Simulation summary

CeRuSn (C2/m) by DFT-r2SCAN => formation enthalpy -0.7 eV atom⁻¹